Computed values

r2SCAN+rVV10 gives C₁₄H₁₁AgN₆O₃ (P-1) a volume per atom of 9.7 Å3/atom.

r2SCAN+rVV10 gives TlGdI4 (P-1) an average gadolinium spin moment with its induced spin polarisation included of 7 μB.